| Formula | Symmetry | Functional | Bulk modulus K [GPa] |
|---|---|---|---|
| CsCl-type LiAg | - | GGA-PBEsol | 53 |
| Fe4Co3Pt | Cmmm | MACE-MPA-0 (machine-learned potential) | 209 |